DFT results

DyHoErYO6 (space group Ibca)
functional: r2SCAN
remark: 4f levels left out
calculated band-gap energy: 4.52 eV

rhombohedral Ba₆Cd₂As₂S₅ (space group R3̄m, rhombohedral)
functional: DD-r²SCANH with spin-orbit coupling
calculated band-gap energy: 1.74 eV

monoclinic NaSc₇Ta₄WC₉F₆ (space group Cm, monoclinic)
functional: r2SCAN
density: 6.88 g/cm3
E_compound − E_competing phases: 0 meV per atom
cohesive energy of the solid: 6.89 eV per atom
DOS at the Fermi level: 0.07 per eV per atom

CdInBr3 (space group Pnma)
functional: r²SCAN+rVV10
magnetic moment: 0.00 μ_B/atom

Ga2W3Mo3Te6 (space group P-6)
functional: HSE06
calculated minimum direct energy gap: 0.53 eV

CsLuSc2Hf2N6 (space group P-3m1)
functional: r2SCAN
heat of formation: -1.80 eV per atom

monoclinic BiSb₃S₆ (space group P2₁/m, monoclinic)
functional: r²SCAN+rVV10
bulk modulus B0: 32 GPa

orthorhombic Pd₂Cu₈AgAu₁₃ (space group Cmm2, orthorhombic), (112) facet
functional: r2SCAN
surface energy σ: 1.13 J m⁻²